{"formula": "an SnS-type monolayer of Si2STe (Si and S above, Si and Te below)", "case": "in a form with no polar shift, on the polar form's lattice", "xc": "LDA", "remark": "not checked against measurements; the gap closes away from the polar form, so it's sensitive to the k-mesh; the gap closes, so it's sensitive to the k-mesh", "E_tot w.r.t. the polar form [meV per 4-atom cell]": 194.72}